DFT results

strontium cobaltate (SrCoO3) (C2/c, monoclinic) | r2SCAN+U | T_N 12 K | mean-field estimate of the ordering temperature 15 K | paramagnetic Curie temperature θ_p -9.7 K | magnon bandwidth W 9.3 meV | max. magnon speed 3.1 km s⁻¹ | min. magnon speed 2.4 km s⁻¹
Sr2OSe (P4/nmm, tetragonal) | r2SCAN+rVV10 | pressure derivative of the band gap -41.6 meV/GPa | theoretical volume deformation potential of the band gap a_V 2.26 eV | theoretical direct-gap volume deformation potential a_V 2.15 eV | modulus of hydrostatic compression 54.4 GPa
Sr5As4 (Cmce, orthorhombic) | r2SCAN+rVV10 | As 4s orbital occupancy per atom 1.8 | DOS-weighted average of E − E_VBM over occupied As 4s states -9.69 eV | As 4p orbital occupancy per atom 4.7 | DOS-weighted average of E − E_VBM over occupied As 4p states -1.65 eV
Pt2Cu3Au (P4/mmm, tetragonal) | r2SCAN meta-GGA | nearest-neighbour Pt–Cu distance 2.62 Å | nearest-neighbour Cu–Au distance 2.70 Å
Ba8IrPt3 (R-3m) | r2SCAN+rVV10 | real part of the dielectric function at 633 nm 2.0 | imaginary permittivity ε″ at 633 nm 6.7
LiAc4CuO8 (Cmmm, orthorhombic) | r2SCAN meta-GGA | effective mass of electrons 1.40 m_e
Rb2SrPaS4 (P2/m) | r2SCAN+rVV10 | local magnetic moment on Pa 0.93 Bohr magnetons
Np(SO4)2 (C2/m, monoclinic) | r2SCAN meta-GGA | abs(m_spin) on Np (SOC) 2.57 Bohr magnetons | total spin magnetic moment with spin-orbit coupling 2.88 μB per formula unit